- AlIn3O6 [R3]: DFT-LDA transverse speed of sound in a polycrystal 3.447 km/s, elastic Debye temperature 512.2 K